Task: estimate the HSE06-D3(BJ)//r2SCAN+rVV10 result for the etch step (*Si)3Si• + HCl(g) → (*Si)3SiCl + H(g) (the dangling bond taking Cl from HCl) on slab of Si(111) whose top-layer atoms are each capped with one H (lateral cell size: 1.15 nm²) (remark: its k-points omit Γ, so the gap may be too wide).
Answer: calculated band gap of the thin slab before the reaction step, including surface states 1.50 eV, energy of the highest occupied state of the initial slab, referenced to vacuum -5.30 eV, vacuum-referenced lowest unoccupied eigenvalue of the slab prior to the step -3.80 eV, calculated thin-slab bandgap (transition state, surface states included) 1.83 eV, calculated thin-slab band gap including surface states after the reaction step and removal of any gaseous product 1.85 eV and vacuum-aligned highest occupied level of the product slab, free of gaseous products -5.50 eV

Q: What does r2SCAN ΔSCF on r2SCAN+rVV10 geometries give for a C atom (bonded to 3 H and C; the highest in binding energy of 3 such) of gaseous di-sec-butylamine (HNsBu2) (isolated molecule)?
A: The C 1s XPS binding energy on the vacuum scale with single-line experimental calibration is 290.52 eV, the C 1s chemical shift referenced to the carbon atom bonded to 4 H in the free CH₄ molecule is -0.32 eV, the initial-state part of BE(C 1s) − BE(1s of C bonded to 4 H in CH₄ gas) is 0.34 eV and the C 1s core-level shift minus its initial-state part, relative to C bonded to 4 H in gas-phase CH₄ is -0.66 eV.

Q: What does GGA-PBEsol give for Cl on N's site in θ-TaN (P-6m2) (remark: not checked against measurements)?
A: The change in defect formation energy at -1.5% volumetric strain under hydrostatic deformation is 279 meV, the change in defect formation energy at +1.5% volumetric strain under hydrostatic deformation is -273 meV, the formation energy relative to the unstrained crystal at -2% biaxial strain in the (001) plane is 570 meV, the formation energy relative to the unstrained crystal at +2% biaxial strain in the (001) plane is -574 meV, the strain-induced shift in formation energy, uniaxial stress along [100], ε = -1% is 109 meV and the strain-induced shift in formation energy, uniaxial stress along [100], ε = +1% is -92 meV.

Task: estimate the r²SCAN result for CaF₂ (Fm3̄m, cubic) (cubic fluorite phase, [110] tensile loading, zero lateral and shear stresses).
Answer: true stress at 1% tensile strain 1.00 GPa, true stress at 2.5% tensile strain 2.47 GPa, true stress at 5% tensile strain 4.75 GPa, true stress at 7.5% tensile strain 6.73 GPa and true stress at 10% tensile strain 8.42 GPa

Q: What does r²SCAN give for SrPt₃Al₂ (P6/mmm, hexagonal) (remark: not checked against measurements; the lattice has imaginary phonons at 295 K in one or more functionals)?
A: The Al s-state weight in the summed PDOS at EF is 8 %, the Al p-orbital share of the PDOS at EF is 36 % and the PDOS_Al-d(EF)/ΣPDOS(EF) is 1 %.

Task: estimate the GGA-PBEsol result for Al-substituted BaTiO₃ perovskite (2 Al replacing Ti, 1 O vacancy, 8-f.u. cell) (most stable of the configurations tested, unstressed P4mm structure) (remark: not checked against measurements).
Answer: calculated bandgap energy 2.01 eV

Task: estimate the ωB97M-V//ωB97X-D3(BJ) result for the gas-phase ion-pair formation e⁻ + Ta(NEt)Cl3 → TaCl3⁻ + NEt⁺ (rearranged) + e⁻ (remark: not checked against measurements; a ground state's spin is unsure).
Answer: thermochemical onset at 0 K 11.55 eV

Q: What does HSE06-D3(BJ)//r2SCAN+rVV10 give for 3-hexyne adsorbed on hydroxylated m-ZrO₂(1̄11) surface (4.5 bridging OH/nm²) (1.33 nm² periodic slab model) (remark: not checked against measurements)?
A: The molecular adsorption energy (negative if bound) is -0.95 eV.

Q: What does transition-state theory on r2SCAN+rVV10 give for the reaction O-H* + MoO2Cl2 → O-MoO2Cl* + HCl at a full inhibitor layer of ethanol (bound by EtOH + OH* → C2H5O* + H2O; 3.4 per nm²), less one molecule per cell, on amorphous SiO2 with 4.1 OH per nm² (1.45 nm² cell, gas at 10 Pa) (remark: not checked against measurements; one patch of a glass that a learned potential made; the slab has a lower form; with estimated vibrations)?
A: The log₁₀ of the net reaction rate per surface site (s⁻¹) at 250 °C, side reactions ignored is 0.4, the log₁₀ of the net reaction rate per surface site (s⁻¹) at 400 °C, side reactions ignored is 0.2 and the log₁₀ of the net reaction rate per surface site (s⁻¹) at 550 °C, side reactions ignored is 0.1.

Q: What does r²SCAN give for Co(Si) in 4H-SiC (P6₃mc, hexagonal) (lowest-energy structure taken separately for each charge) (remark: not checked against measurements)?
A: The trace of the relaxation volume tensor for q = -2, EF at the VBM is 4.5 Å3, the V_rel (q = -2, EF = CBM) is 3.8 Å3, the biaxial strain coefficient of the formation energy ((001) plane, tensile strain positive) in charge state -2, Fermi energy at the valence-band maximum is -48 meV/% and the strain coefficient of the formation energy for uniaxial stress along [100], tension positive, charge state q = -2, EF = VBM is -19 meV/%.

Task: estimate the rev-vdW-DF2 result for an ordered monolayer of the carboxylic acid C5H10O2 (R-COOH → RCOO* + H*, R = butyl, H* on a surface anion) on pristine anatase TiO₂(101) (coverage 5.17 molecules nm⁻², 2 per surface cell) (remark: this kind of calculation missed its lab check; such changes were mostly too negative; protons moved, so the layer isn't quite the equation's product).
Answer: WF shift vs. uncoated substrate (flat-band vacuum-level step) -1.55 eV

Task: estimate the r2SCAN on r2SCAN+rVV10 geometries result for the reaction Si-O + H2O → Si-OH + H-O of one molecule with one Si-O bond in organosilicate glass (SiCOH) in porous form (methyl:Si = 2:3, cell formula Si₂₇C₁₈O₄₅H₅₄) (lowest obtained in a survey of bonds of the same type) (remark: barely checked against measurements; the glass is a bond-switching model; probably about 0.2 eV too low, to judge by coupled cluster on molecules).
Answer: E(TS) − E(free molecule) − E(empty glass) 1.11 eV

Q: What does r2SCAN on r2SCAN+rVV10 geometries give for the reaction Si-OH + H2 → Si-H + H2O of one molecule with one Si-OH bond in a-SiO₂ (1 OH per 6 Si, Si₃₆O₇₅H₆ supercell) (attack at Si in 4-fold O coordination, leaving O attached to 1 H and 1 Si with a bond angle of 118°, at one 1.62 Å bond selected for a low-energy TS) (remark: not checked against measurements; the glass is a bond-switching model)?
A: The E(pre-reaction complex) − E(empty glass) − E(free molecule) is 0.11 eV.

Q: What does r2SCAN+rVV10 give for tetragonal-phase HfO₂ with space group P42/nmc (pinned to the (011) surface mesh of the polar phase at +3% biaxial strain, own lowest-energy film orientation) (remark: the tetragonal cell is distorted, and is tetragonal only on average)?
A: The average Born effective charge of Hf is 5.15 e and the average Born effective charge of O is -2.58 e.

Q: What does RPBE give for the AsGaIn≡As• defect near the interface of Al₂O₃ on As-ended In₀.₅Ga₀.₅As(001) (1.4 Å into the In0.5Ga0.5As from interface 2, the lower As-terminated (001) face of In0.5Ga0.5As against Al2O3, total charge 0, reaction: among the atoms of As• + HCl, a step that breaks As-H and forms As-H) (remark: one path at one site in one model; not checked against measurements)?
A: The reaction energy is -0.14 eV.

Q: What does vdW-DF2 give for Zr(NMe2)4 adsorbed on bare Ni(111) (adsorbed as the whole molecule, 1.20 per square nanometre) (remark: the same calculation in r2SCAN+rVV10 missed its lab check)?
A: The Ead (negative values indicate attraction to the surface) is -1.39 eV.

Q: What does r²SCAN give for a suspended (001)-oriented film, 0.4 nm in thickness, of Mo₂N (I4₁/amd, tetragonal) (6 monolayers) (remark: this method missed its lab check on elements' work functions)?
A: The Φ is 3.46 eV.

Q: What does r2SCAN+rVV10 give for polar o-ZrO₂ with 3.12% of the cations replaced by Ba and 1.56% of the O sites left vacant as compensation ((001) thin film, in-plane biaxial strain 0%, one Zr₃₁BaO₆₃ quasirandom supercell, homogeneous ferroelectric switching along the polar/spacer layer-exchange path)?
A: The transition-state cell volume normalized per cation site is 34.36 Å3 and the calculated bandgap energy (at the transition state) is 4.28 eV.

Q: What does r²SCAN give for Ti(In) in bixbyite In₂O₃ (Ia3̄, cubic) (charge +1, on the In site with 6 O at 2.13 to 2.23 Å, atom: O with 1 Ti at 1.97 Å and 3 In at 2.22 to 2.32 Å, 2.0 Å from the defect)?
A: The ground-state partial charge on oxygen from Bader analysis is -1.26 e and the defect-induced change in the Bader charge on oxygen is 0.03 e.

Task: estimate the rev-vdW-DF2//r2SCAN+rVV10 result for the reaction HfI4 → HfI3* + I* at a full inhibitor layer of pyridine (bound by pyridine → C5H4N* + ½ H2; 4.7 per nm²), less one molecule per cell, on clean W(110) (1.48 nm² periodic slab model) (remark: not checked against measurements; the inhibitors move aside, over an unknown barrier; the top may be a constrained point on the way into the layer).
Answer: ETS − E(separated reactants) -0.76 eV and change in transition-state energy due to the inhibitor (inhibited − uninhibited, most favorable site on each) 3.94 eV

Task: estimate the LDA result for monoclinic (P21/c) HfO2 with Sm on 6.25% of the cation sites and compensating vacancies on 1.56% of the O sites (stress-free, one quasi-random Hf30Sm2O63 cell) (remark: not checked against measurements).
Answer: shortest pseudocubic lattice parameter 5.095 Å, intermediate pseudocubic lattice parameter 5.154 Å and longest pseudocubic lattice parameter 5.252 Å

Q: What does PBEsol + Boltzmann transport with a constant mean free path give for NaAuIn₂ (Cmcm, orthorhombic) (r2SCAN-relaxed structure, a < c < b) (remark: the same calculation in r2SCAN missed its lab check; the mean Hall coefficient's sign depends on the scattering that is assumed)?
A: The 295 K Hall concentration (unsigned, from the mean Hall coefficient) is 9.44 ×10²² cm⁻³ and the carrier Hall mobility normalised to a mean free path of 1 nm at 295 K is 0.389 cm² V⁻¹ s⁻¹.

Q: What does TASK on r2SCAN geometries give for 4H-SiC (P63mc) with B on 1.56% of the Si sites (7.6×10²⁰ cm⁻³) (periodic array of neutral dopants, site beside 4 C (hexagonal), at the undoped r2SCAN lattice, site symmetry 3m, no spin-orbit coupling) (remark: the same calculation in HSE06 missed its lab check; another form is close in energy, and other methods may prefer it)?
A: The hole optical mass from rigid-band filling of the pure host to the same carrier concentration is 1.05 m_e and the unscreened free-carrier plasma energy from rigid emptying of the undoped host's valence bands to the same hole concentration is 0.999 eV.

Task: estimate the HISS result for O vacancy near the amorphous SiO₂/amorphous InGaZnO₄ interface (model 2) (1.8 Å into the amorphous SiO2 from interface 1, total charge +1, reaction: among the atoms of Si-H-Si, a step that breaks In-O, In-O, Zn-O, O-Si and Si-H and forms In-O, In-O, Si-Si and O-H) (remark: one path at one site in one model; a more direct path may be much lower; more than one step, with one saddle converged; the products have a lower arrangement; not checked against measurements).
Answer: reverse activation energy 1.76 eV

Q: What does GGA-PBEsol give for the band of the Mo-Si stretch of Si bonded to two Ge, Mo and Si (mixed with the motion of the slab's own bonds; one mode per cell) at the reacting site after the step Si-H* + MoO2Cl2 → Si-MoO2Cl* + HCl on H-terminated Si₀.₅Ge₀.₅(100)-(2×1) (one H per dimer atom) (slab model with a cell area of 1.2 nm²) (remark: one random arrangement of the alloy; the product may have lower forms; less sure, as it couples to atoms that were held)?
A: The harmonic frequency is 382 1/cm.

Task: estimate the RPBE//rev-vdW-DF2 result for the reaction CH3C(O)O* → CH2C(O)O* + H* on Ru(10-15).
Answer: activation energy (Ea) relative to the adsorbed reactant state 1.42 eV

Task: estimate the ωB97M-V/SMD//B3LYP-D4 result for aqueous-phase scission of the hafnium–oxygen bond in Hf(OH)₂F-OHf(OH)₃ (a molecular model for HfO₂) by H₃PO₄ (3 additional explicit H₂O, etchant at 1 mol L⁻¹, path starting with binding of the new group at the metal center) (remark: this method missed its lab check; the change with temperature is unreliable; the metal has fewer neighbors than in many solids, so may react far more easily than its film; the metal may hold too few waters; ωB97M-V's barriers on metals are below measured ones; forms with a further bridge, which can be much lower, were left out).
Answer: largest free energy barrier at 80 °C measured from the reactants or any preceding minimum 73.0 kJ/mol, log₁₀(k_TST/s⁻¹) per bond (80 °C, [etchant] = 1 M) 2.1, largest free energy barrier at 160 °C measured from the reactants or any preceding minimum 72.8 kJ/mol and log₁₀(k_TST/s⁻¹) per bond (160 °C, [etchant] = 1 M) 4.2

Task: estimate the r²SCAN result for ZrN (Fm3̄m, cubic) (stretched along [100], otherwise unconstrained).
Answer: strain perpendicular to both the pulling direction and [010] at 1% axial extension -0.2 %, strain perpendicular to both the pulling direction and [010] at 2.5% axial extension -0.4 %, strain perpendicular to both the pulling direction and [010] at 5% axial extension -0.8 % and strain perpendicular to both the pulling direction and [010] at 7.5% axial extension -1.1 %

Task: estimate the harmonic transition-state theory on optB88-vdW//rev-vdW-DF2 result for the reaction cyclo[CCHCHCHCH]* → CHCHCHCHC* on Ni/Si-terminated NiSi(010) (axes b < a < c) (remark: the same calculation in rev-vdW-DF2 missed its lab check on barriers).
Answer: log₁₀ of the forward rate constant kf (s⁻¹) at 200 °C -3.0, log₁₀ of the forward rate constant kf (s⁻¹) at 300 °C -0.3 and log₁₀ of the forward rate constant kf (s⁻¹) at 400 °C 1.5

Q: What does r²SCAN give for an In atom (neighbours O at 2.05, 2.07, 2.09 and 2.10 Å; nearest metal Ga at 3.17 Å; 4.37 Å from the defect) at an O vacancy (charge +1; the missing O was bonded to 1 In and 2 Ga; nearest metals In at 1.7 Å, Ga at 1.8 Å, Ga at 2.3 Å, Ga at 3.2 Å and Ga at 3.6 Å) in low-density a-InGaZnO₄ (ρ = 4.75 g/cm³) (remark: not checked against measurements; a learned potential made the glass; this method's Ga and In couplings were 30 to 70% too small in two measured radicals; the isotropic part lacks core polarization; this form is never the stable one in HSE06)?
A: The isotropic hyperfine interaction with the indium-115 nucleus is 72.8 MHz, the ¹¹⁵In A-tensor principal value (smallest by absolute value) is 70.7 MHz, the intermediate-magnitude principal value of the ¹¹⁵In hyperfine tensor is 70.8 MHz and the largest-magnitude eigenvalue of the In-115 hyperfine matrix is 77.0 MHz.

Q: What does r2SCAN-D4//ωB97X-D3(BJ) give for the electron-induced loss of a singly charged bromine cation from gas-phase AlBrI₂ leaving neutral AlI₂ and 2 free electrons (remark: not checked against measurements)?
A: The thermochemical onset at 0 K is 15.87 eV.

Task: estimate the r2SCAN+rVV10 result for Se_S in free-standing monolayer 1T-HfS₂ (remark: such values missed their lab check).
Answer: E(2+/0) - E_VBM -0.55 eV, E_CBM - E(2+/0) 2.17 eV and ε(+2/0) vs. vacuum -7.25 eV